Computed values

When (Zn, Hf)-codoped w-Al0.67Sc0.33N with Zn on 8.33% and Hf on 8.33% of cation sites (unstressed, disorder represented by a single Al24Sc16Hf4Zn4N48 quasirandom cell) is calculated with DFT-PBEsol, the piezoelectrically stiffened longitudinal sound velocity along the c axis is 6.98 km/s.
We ran LAK on GeNiSc [Pnma, #62] (at the r2SCAN equilibrium geometry, lattice constants ordered b < a < c) and found that its areal ballistic conductance for transport normal to the (001) plane is 0.292 ×10¹⁵ S/m², its areal ballistic conductance for transport normal to the (100) plane is 0.400 ×10¹⁵ S/m², its areal ballistic conductance for transport normal to the (010) plane is 0.607 ×10¹⁵ S/m², its areal ballistic conductance for transport normal to the (110) plane is 0.546 ×10¹⁵ S/m², its areal ballistic conductance for transport normal to the (101) plane is 0.368 ×10¹⁵ S/m² and its areal ballistic conductance for transport normal to the (011) plane is 0.550 ×10¹⁵ S/m².
When isolated Fe atom on substrate-free 1H-WS2 single layer with a same-side S vacancy pair on nearest-neighbour sites of the upper face (adatom arriving from the upper side, at its relaxed position, 79-atom periodic layer) is calculated with HSE06+rVV10 on r2SCAN+rVV10 geometries, the E_HOMO − E_vac (atom side) is -5.45 eV and the LUMO level, with the atom-side vacuum level as zero is -4.25 eV.
When WH2Cp2 adsorbed on W(110) is calculated with detailed balance with unit sticking on r2SCAN+rVV10//rev-vdW-DF2 (remark: the same calculation in rev-vdW-DF2 missed its lab check on binding energies; some starts fell apart, so it may be short-lived), the log10(kd/s⁻¹) for desorption at 200 °C is -41.6, the log10(kd/s⁻¹) for desorption at 300 °C is -31.2 and the log10(kd/s⁻¹) for desorption at 400 °C is -24.0.